Calculated properties

AuVF6 in R-3, on the lattice of AgVF6 / HSE06 hybrid DFT / calculated E_gap 1.40 eV
GdOCl in P4/nmm, +1.5% uniaxial strain along [001] / SevenNet-0 (machine-learned potential) / E_strained − E_unstrained 0.317 meV per atom / uniaxial stress (tension positive) 0.351 GPa
Al3Se2 in R-3m / BEEF-vdW / mean density of states in a window of roughly ±0.2 eV centred on E_F 0.291 states/eV per atom
hexagonal antimony(V) chloride in P6_3/mmc, #194 / HSE06+D3 / average electron effective mass 0.53 m0
orthorhombic AlCu3Pt in Imm2, #44 / DFT (PBEsol) / θ_D from the mean sound velocity 349.8 K
tetragonal NiHfC2 in P4/nmm, #129 / vdW-DF3-opt1 / cell volume per atom 10.0 Å^3/atom
tetragonal Al2Rh4MnCr in P4/mmm, #123 / r2SCAN meta-GGA / calculated E_gap 0.00 eV
Ti4Ag3Au5 in Imm2 / r2SCAN meta-GGA / cell volume per atom 17.3 Å^3/atom
tetragonal Sn2CuV in P4/mmm, #123 / DFT (PBEsol) (remark: not the ground state; doubtful) / mean density of states in a window of roughly ±0.2 eV centred on E_F 0.881 states/eV per atom / average Fermi velocity 3.829 10⁵ m/s / G_H 23.42 GPa / Hill-averaged Young's modulus 65.56 GPa / elastic constant C11 142.9 GPa / elastic constant C12 74.10 GPa
tetragonal GaFe6Ge in P4/mmm, #123, -1.5% biaxial strain in the (001) plane / r2SCAN+SOC / total magnetic moment per atom 1.79 μB per atom
tetragonal Co3Ru3NbTa in P-4m2, #115 / r2SCAN+rVV10 / calculated E_gap 0.00 eV
CoPd2Ni9 in P4/mmm / r2SCAN meta-GGA / unit-cell parameter a 3.593 Å / lattice constant c 10.59 Å / density 9.720 g/cm^3 / average nearest-neighbor distance 2.489 Å
hexagonal Ga2CdSiO6 in P-6m2, #187 / MACE-MPA-0 (machine-learned potential) (remark: doubtful: it includes the strain energy of another functional's geometry) / formation energy -1.62 eV per atom
tetragonal SnCoF6 in I4/m, #87, spins alternating (110) planes / vdW-DF-cx (remark: doubtful: it includes the strain energy of another functional's geometry) / ΔE vs. the FM-initialized calculation -1.24 meV per Co atom
rhombohedral AgK2Cs3Sb2 in R-3m, #166, -1.2% biaxial strain in the (10-10) plane / HSE06 hybrid DFT / strain component in the direction normal to (10-10) 0.680 %
trigonal ZnBe2BaB2O6F2 in P-3, #147, at 4 GPa / HSE06+BSE / E_b (lowest direct exciton) 1.290 eV / index of refraction n at a wavelength of 589 nm accounting for electron-hole attraction 1.771